α-cristobalite SiO2(101) with a surface NH2 density of 4.9 nm⁻², etch step (*O)3SiF + HF(g) → (*O)2SiF2 + *OH (HF breaking the Si-O back bond), simulation cell of 1.63 nm²; HSE06-D3(BJ)//r2SCAN+rVV10 (remark: the surface is metastable, as it has a lower form); calculated band gap of the thin slab before the reaction step, including surface states 5.93 eV; position of the slab's highest filled level prior to reaction, with the vacuum level set to zero -6.62 eV; E_LUMO (slab, before reaction, vs. vacuum) -0.69 eV; calculated band gap of the thin slab at the transition state, including surface states 6.12 eV; calculated bandgap of the thin slab with surface states in the adsorbed-product configuration 5.99 eV
hydroxylated Al2O3(0001) of the α phase, with 15.3 bridging OH groups per nm², reaction O-H* + (O)2Ta(NMe2)3* → (O)3Ta(NMe2)2* + HNMe2 (later ligand exchange; following O-H* + Ta(NMe2)5 → O-Ta(NMe2)4* + HNMe2 and then O-H* + O-Ta(NMe2)4* → (O)2Ta(NMe2)3* + HNMe2; the grafted Ta is bonded to two O and one OH of the surface), in-plane supercell area of 1.37 nm²; HSE06-D3(BJ)//r2SCAN+rVV10; calculated thin-slab band gap including surface states before the reaction 4.18 eV; ε_HOMO of the starting slab relative to the vacuum level -5.14 eV; pre-reaction slab LUMO (vs. vacuum) -0.96 eV; calculated thin-slab band gap including surface states at the transition state 4.41 eV; calculated HOMO–LUMO gap of the thin slab after reaction (including surface states, any gaseous by-product removed) 4.15 eV; highest occupied level of the slab relative to the vacuum level after the reaction and removal of any gaseous product -5.17 eV
OH/H-terminated Ge(100)-(2×1) (one of each per dimer, all OH on one side of the row), etch step (*Ge)2(*GeH)Ge(OH) + HF(g) → (*Ge)2GeF(OH) + *GeH2 (HF breaking the Ge-Ge dimer bond), Ge centre, initial d(Ge–O) = 1.80 Å, d(Ge–Ge) = 2.44, 2.45, 2.51 Å, breaking the bond initially 2.51 Å long, 1.28 nm² cell; r2SCAN+rVV10 (remark: its k-points omit Γ, so the gap may be too wide); calculated band gap of the thin slab before the reaction step, including surface states 1.40 eV; calculated band gap of the thin slab at the transition state, including surface states 1.17 eV; calculated bandgap of the thin slab with surface states in the adsorbed-product configuration 1.49 eV
H/Si0.5Ge0.5(100)-(2×1) at a coverage of one H on each dimer atom, etch step H2O2(g) → H2O (near the surface, with no covalent bond to it) + O (on a further Ge and its neighbour Si), with the surface's Ge-Si parted (the first reaction of H2O2 near the Si-Si back bond of (*GeH)(*Si)2SiH), near the site: one Si that starts bonded to Si at 2.35, Ge at 2.38, Ge at 2.40 and Ge at 2.41 Å, 1.22 nm² cell; HSE06-D3(BJ)//r2SCAN+rVV10 (remark: its k-points omit Γ, so the gap may be too wide; one random arrangement of the alloy); calculated band gap of the thin slab before the reaction step, including surface states 2.07 eV; position of the slab's highest filled level prior to reaction, with the vacuum level set to zero -5.27 eV; E_LUMO (slab, before reaction, vs. vacuum) -3.20 eV; calculated bandgap of the thin slab with surface states in the adsorbed-product configuration 0.62 eV
F-terminated Si(100)-(2×1) (one F per dimer atom), etch step (*Ge)(*Si)(*SiF)SiF + F(g) → (*Ge)(*SiF)SiF2 + *Si• (F• breaking the Si-Si back bond; Ge in place of one of the site's Si neighbours), simulation cell of 1.18 nm²; r2SCAN+rVV10 (remark: its k-points omit Γ, so the gap may be too wide); calculated band gap of the thin slab before the reaction step, including surface states 1.43 eV; calculated HOMO–LUMO gap of the thin slab after the step (including surface states, any gaseous product removed) 0.68 eV
a-Si3N4 (NH2 areal density = 4.3 nm⁻², NH areal density = 4.3 nm⁻²), etch step (*N)2Si(OH)2 + H2O(g) → (*N)Si(OH)3 + *NH (H2O breaking the Si-N back bond, with a neighbouring group of the surface as the proton's relay; once the site has reacted with 1 H2O), attack on the 1.75 Å bond of the Si with pre-reaction bonds to O (1.63, 1.66 Å) and N (1.75, 1.79 Å), in a cell of 1.16 nm²; HSE06-D3(BJ)//r2SCAN+rVV10 (remark: its edge-sharing tetrahedra may be unusually reactive; one patch of a glass that a learned potential made; one site of one small amorphous model; the product has a lower form; the surface is metastable, as it has a lower form); calculated HOMO–LUMO gap of the thin slab after the step (including surface states, any gaseous product removed) 5.01 eV; highest occupied energy level of the slab relative to vacuum after the reaction step and removal of any gaseous product -5.93 eV; slab LUMO energy vs. vacuum after reaction, with any gas-phase product removed -0.92 eV
amorphous Si2N2O with 1.7 NH2, 3.4 OH and 3.4 NH per nm², etch step (*NH)2(*O)Si(OH) + HCl(g) → (*NH)2SiCl(OH) + *OH (HCl breaking the Si-O back bond), at the Si that starts bonded to O at 1.62, O at 1.66, N at 1.70 and N at 1.73 Å, whose 1.66 Å bond breaks, 1.18 nm² cell; HSE06-D3(BJ)//r2SCAN+rVV10 (remark: one patch of a glass that a learned potential made; one site of one small amorphous model; the surface is metastable, as it has a lower form); calculated band gap of the thin slab before the reaction step, including surface states 5.19 eV; position of the slab's highest filled level prior to reaction, with the vacuum level set to zero -6.25 eV; E_LUMO (slab, before reaction, vs. vacuum) -1.06 eV